According to PBEsol, a neutral Sb interstitial in Ga3AsSb2 (P3m1) (24-atom cell) has a D(E) averaged from about 0.4 eV below to about 0.4 eV above EF of 0.136 states/eV per atom. At the optB88-vdW level, Ta₃MoSe₈ (Cm, monoclinic) shows a D(E) averaged from about 0.4 eV below to about 0.4 eV above EF of 0.596 states/eV per atom. At the TPSS level, a neutral vacancy on the Ta sublattice in TaWS₂Se₂ (P3m1, trigonal) (supercell of 24 atoms) shows a D(E) averaged from about 0.4 eV below to about 0.4 eV above EF of 0.259 states/eV per atom. According to SCAN, substitutional Sb on the Si site in Co₃NiSi₈ (Pm3̄m, cubic) (1/16 substitution) has a D(E) averaged from about 0.4 eV below to about 0.4 eV above EF of 0.211 states/eV per atom. At the LDA level, Zn substituting for Al in ThAl2 (Fd-3m) (1 in 16) shows a D(E) averaged from about 0.4 eV below to about 0.4 eV above EF of 0.853 states/eV per atom. According to r2SCAN, substitutional Nb on the W site (site 2 of 2) in WN (tungsten mononitride) (P6₃/mmc, hexagonal) (1/16 substitution) has a D(E) averaged from about 0.4 eV below to about 0.4 eV above EF of 0.307 states/eV per atom. At the PBE level, ZrNb₂CN₂ (I4/mmm, tetragonal) shows a D(E) averaged from about 0.4 eV below to about 0.4 eV above EF of 0.391 states/eV per atom. At the vdW-DF-C09 level, In₄As₃N (Pm3̄m, cubic) (remark: doubtful) shows a D(E) averaged from about 0.4 eV below to about 0.4 eV above EF of 0.480 states/eV per atom. At the PW91 level, Ga₂ScInN₄ (Pmmm, orthorhombic) shows a D(E) averaged from about 0.4 eV below to about 0.4 eV above EF of 0.064 states/eV per atom. At the PBEsol level, O substituting for N (site 2 of 3) in HfZr4N5 (C2/m) (1 in 15) shows a D(E) averaged from about 0.4 eV below to about 0.4 eV above EF of 0.318 states/eV per atom. At the PW91 level, substitutional Ta on the Ti site in FeB-type titanium monosilicide (25% Ta doping) shows a D(E) averaged from about 0.4 eV below to about 0.4 eV above EF of 0.456 states/eV per atom. According to PW91, Sn₂S₂SeTe (P3m1, trigonal) has a D(E) averaged from about 0.4 eV below to about 0.4 eV above EF of 0.263 states/eV per atom.